MgF2 (magnesium fluoride) (Pbcn), Cl-on-F substitution (Cl_F); r2SCAN with HSE06 band edges; emission FWHM at room temperature for electron capture in charge state +1: 0.86 eV
ordered MgTe0.5Se0.5 (I-42d), N-on-Se substitution (N_Se); r2SCAN+rVV10 with HSE06 band edges (remark: further charges may be stable); emission FWHM at room temperature for electron capture in charge state 0: 0.44 eV
LiB13C2 (Imma), vacant C site (Va_C); r2SCAN with HSE06 band edges; luminescence band width at room temperature for capture of a hole by the defect with charge -2: 0.54 eV
Ga2SiSe (I-42d), vacant Ga site (Va_Ga); r2SCAN with HSE06 band edges; luminescence band width at room temperature for capture of a hole by the defect with charge -2: 0.31 eV
NaNO (P21/c), Cl-on-O substitution (Cl_O), Wyckoff position 4e at (0.03, 0.15, 0.86); r2SCAN with HSE06 band edges; luminescence band width at room temperature for capture of a hole by the defect with charge -1: 0.74 eV
theta-alumina, N-on-O substitution (N_O), 4i site at (0.5, 0, 0.76); r2SCAN with HSE06 band edges; luminescence band width at room temperature for capture of a hole by the defect with charge -1: 0.79 eV
orthorhombic strontium bismuth tantalate (Cmc21), Li-on-Sr substitution (Li_Sr); r2SCAN with HSE06 band edges; emission FWHM at room temperature for electron capture in charge state 0: 0.69 eV
Mg4TeSe2S (P-4m2), vacant Te site (Va_Te); r2SCAN+rVV10 with HSE06 band edges; emission FWHM at room temperature for electron capture in charge state +1: 0.52 eV
GeSiS4 (I-4), P on Si's site; r2SCAN with HSE06 band edges (remark: further charges may be stable); luminescence band width at room temperature for capture of a hole by the defect with charge -1: 0.48 eV
LaBa2SbO6 (R-3), antisite Ba on the La sublattice (Ba_La); r2SCAN with HSE06 band edges; emission FWHM at room temperature for electron capture in charge state 0: 0.72 eV
Ba2TiO4 (P21/c), Sm on Ba's site, site 4e at 0.03 -0.0 0.3; hybrid DFT (HSE06); luminescence band width at room temperature for capture of a hole by the defect with charge 0: 0.74 eV
Ga2Si2O7 (P21/c), Mg-on-Ga substitution (Mg_Ga); r2SCAN with HSE06 band edges; emission FWHM at room temperature for electron capture in charge state 0: 0.84 eV
BN (F-43m), N vacancy; r2SCAN with HSE06 band edges (remark: further charges may be stable); luminescence band width at room temperature for capture of a hole by the defect with charge -3: 0.58 eV
wolframite-type indium tantalate, vacant O site (Va_O), Wyckoff position 4g (0.24, 0.12, 0.6); r2SCAN with HSE06 band edges (remark: further charges may be stable); luminescence band width at room temperature for capture of a hole by the defect with charge 0: 0.65 eV
SnS2 (Fd-3m), interstitial S; r2SCAN with HSE06 band edges (remark: further charges may be stable); emission FWHM at room temperature for electron capture in charge state +1: 0.38 eV
BeZn2O3 (Imm2), N-on-O substitution (N_O), Wyck. 4d, x/a = 0, y/b = 0.15, z/c = 0.21; r2SCAN with HSE06 band edges; luminescence band width at room temperature for capture of a hole by the defect with charge -1: 0.53 eV